Simulation summary

Task: estimate the PBEsol result for Ba$_{4}$SSe$_{3}$ in R$\bar{3}$m, No. 166 (cell parameters taken from Pb$_{4}$SSe$_{3}$).
Answer: mean distance to the nearest neighbour 3.016 Å and mean distance from the Ba site to its 6 nearest neighbours 3.026 Å

Task: estimate the PBEsol result for Zr$_{3}$TiPb$_{2}$O$_{4}$ in Amm2, No. 38 (remark: doubtful).
Answer: shear modulus (Hill average) 49.40 GPa, Young's modulus (Hill average) 128.5 GPa, highest zone-centre vibration of the computed cell 578.4 cm⁻¹, energy of mixing from Zr2PbO2 and Ti2PbO2 in the I4/mmm structure 9.956 meV/atom, Poisson's ratio (Hill average) 0.300 and longitudinal speed of sound in a polycrystal 4.506 km/s